At the rev-vdW-DF2 level, hydrogen abstraction from NH<sub>3</sub>* by acac*, yielding NH<sub>2</sub>* and Hacac*, on Ru(10-11) (Hacac: acetylacetone (enol), acac: acetylacetonate) (remark: this method missed its lab check) shows an activation barrier with respect to the separately adsorbed reactants of 1.20 eV.

According to RPBE//rev-vdW-DF2, MoOCl<sub>3</sub>* + Al* -> MoOCl<sub>2</sub>* + AlCl* on Mo (110) (remark: the saddle is mainly another motion than the bond's breaking; further bonds break past the saddle) has an activation barrier with respect to the separately adsorbed reactants of 0.48 eV.

At the rev-vdW-DF2 level, the reaction between surface-bound Ta(NH)Br and one hydrogen adatom to give Ta(NH) and HBr, both adsorbed, on the N-terminated (10-11) face of epsilon-phase TaN (remark: this method missed its lab check; only an estimate, as no saddle converged; the top lies below the separated reactants or products) shows an activation barrier with respect to the separately adsorbed reactants of 2.60 eV.

According to RPBE//rev-vdW-DF2, WHOCl<sub>3</sub>* + H* -> WOCl<sub>3</sub>* + H<sub>2</sub>* on W (110) (remark: the barrier may be far too high, as the path may not begin at the reactant's lowest pose; only an estimate, as no saddle converged) has an activation barrier with respect to the separately adsorbed reactants of 0.91 eV.

According to optB88-vdW//rev-vdW-DF2, adsorbed Si<sub>3</sub>H<sub>8</sub> + adsorbed I → adsorbed SiH<sub>3</sub>SiH<sub>2</sub>SiH<sub>2</sub> + adsorbed HI on Si-terminated Mo<sub>3</sub>Si(110) (remark: the same calculation in rev-vdW-DF2 missed its lab check) has an activation barrier with respect to the separately adsorbed reactants of 1.22 eV.

At the RPBE//rev-vdW-DF2 level, the reaction Cu(acac)* + O* → Cu* + CH3C(O)2CHC(CH3)O* on Cu(111) (acac: acetylacetonate) (remark: the saddle is only one stage's, and another may be higher; DFT didn't follow the whole path) shows an activation barrier with respect to the separately adsorbed reactants of 1.89 eV.

At the RPBE//rev-vdW-DF2 level, the reaction Rh(Me-amd)* + O* → Rh(CH3NC(CH3)NCH2)* + OH* on Rh(111) (Me-amd: N,N'-dimethylacetamidinate) shows an activation barrier with respect to the separately adsorbed reactants of 1.45 eV.

According to optB88-vdW//rev-vdW-DF2, the reaction Sc(acac)3* + H* → Sc(acac)2* + Hacac* on Al/Sc-terminated Al3Sc(111) (Hacac: acetylacetone (enol), acac: acetylacetonate) (remark: the same calculation in rev-vdW-DF2 missed its lab check; DFT didn't follow the whole path) has an activation barrier with respect to the separately adsorbed reactants of 2.09 eV.

At the optB88-vdW//rev-vdW-DF2 level, CCHCH<sub>2</sub>CHCCHCH<sub>2</sub>CO* + O* -> CCHCH<sub>2</sub>CHCCCH<sub>2</sub>CO* + OH* on Ir (111) (remark: the same calculation in rev-vdW-DF2 missed its lab check; the barrier may be too low, as DFT didn't follow the whole path) shows an activation barrier with respect to the separately adsorbed reactants of 1.36 eV.

At the optB88-vdW//rev-vdW-DF2 level, the reaction Al(C<sub>2</sub>H<sub>5</sub>)<sub>2</sub>* + Ta(CH<sub>3</sub>)<sub>3</sub>Cl<sub>2</sub>* → Al(C<sub>2</sub>H<sub>5</sub>)<sub>2</sub>Cl* + Ta(CH<sub>3</sub>)<sub>3</sub>Cl* on the Al-terminated Al<sub>3</sub>Ta(110) surface (remark: the same calculation in rev-vdW-DF2 missed its lab check; an adsorbed state has a lower form, perhaps behind a barrier; a lower minimum lies just before the saddle; the top lies below the separated reactants or products) shows an activation barrier with respect to the separately adsorbed reactants of -0.66 eV.

According to optB88-vdW//rev-vdW-DF2, the reaction Si2H6* + Br* → SiH3SiH2* + HBr* on Si-terminated tetragonal MoSi2(112) (remark: the same calculation in rev-vdW-DF2 missed its lab check; a lower path, on which other bonds change too, may exist) has an activation barrier with respect to the separately adsorbed reactants of 1.34 eV.

At the RPBE//rev-vdW-DF2 level, the reaction TiF* + H* → Ti* + HF* on Al-terminated γ-TiAl(110) (remark: may include the slab's own magnetism; the saddle is only one stage's, and another may be higher; DFT didn't follow the whole path) shows an activation barrier with respect to the separately adsorbed reactants of 2.37 eV.

According to rev-vdW-DF2, the reaction Mo(N(CH3)2)2N* + H* → Mo(N(CH3)2)N* + HN(CH3)2* on Mo/N-terminated β-Mo2N(001) (remark: this method missed its lab check; the saddle is only one stage's, and another may be higher; DFT didn't follow the whole path) has an activation barrier with respect to the separately adsorbed reactants of 1.54 eV.

At the optB88-vdW//rev-vdW-DF2 level, the reaction NH<sub>3</sub>* + I* → NH<sub>2</sub>* + HI* on the N/Ti-terminated TiN(100) surface (remark: the same calculation in rev-vdW-DF2 missed its lab check; a lower minimum lies just before the saddle) shows an activation barrier with respect to the separately adsorbed reactants of 1.99 eV.

According to optB88-vdW//rev-vdW-DF2, the surface reaction Ti(CH<sub>3</sub>CH(CH<sub>2</sub>)CH<sub>3</sub>)Cl<sub>3</sub>(ads) + H(ads) → TiCl<sub>3</sub>(ads) + CH<sub>3</sub>CH(CH<sub>3</sub>)CH<sub>3</sub>(ads) on aluminum-terminated Al<sub>3</sub>Ti(110) (remark: the same calculation in rev-vdW-DF2 missed its lab check) has an activation barrier with respect to the separately adsorbed reactants of 0.79 eV.